Computed values

gold dialuminide (Fm-3m), freestanding 0.42-nm-thick (110)-oriented thin film, 2-layer slab
functional: r²SCAN
geometry-optimised interlayer separation (layers 1 and 2 from the top): 2.047 Å

niobium monoarsenide (I4₁md), freestanding 1.13-nm-thick (112)-oriented thin film, 10 atomic planes, different top and bottom terminations (top: Nb), ordered array of 3.2 O adatoms per nm² on the upper surface
functional: r²SCAN
remark: magnetic here, unlike the bulk, perhaps spuriously
geometry-optimised interlayer separation (layers 1 and 2 from the top): 0.247 Å
geometry-optimised interlayer separation (layers 2 and 3 from the top): 1.965 Å
geometry-optimised interlayer separation (layers 3 and 4 from the top): 0.394 Å